Computed values

| Compound | Space group | Functional | Result |
|---|---|---|---|
| CaIn<sub>2</sub>TiO<sub>6</sub> | R3 | r2SCAN | n(O 2p) per atom summed over filled states 5.0; centre of gravity of the occupied O 2p states with respect to the top of the valence band -1.75 eV |
| PTeS<sub>3</sub> | P2<sub>1</sub>/c | r2SCAN+rVV10 | bulk/shear modulus ratio 1.75; longitudinal wave velocity 2.70 km s⁻¹; speed of sound (transverse waves) 1.54 km s⁻¹; Debye sound velocity v<sub>D</sub> 1.71 km s⁻¹; Debye temperature (Θ<sub>D</sub>) 170 K; κ<sub>L</sub>,min 0.36 W/m·K |
| CeEuAl<sub>3</sub>O<sub>7</sub> | Cmm2 | r2SCAN+U | mean Bader charge on cerium atoms 2.18 e; mean Bader charge on europium atoms 1.65 e; mean Bader charge on aluminum atoms 2.55 e; mean Bader charge on oxygen atoms -1.64 e |
| Ba<sub>2</sub>Ni(PO<sub>4</sub>)<sub>2</sub> | P2<sub>1</sub>/c | r2SCAN+U | net magnetization 0.00 Bohr magnetons per atom |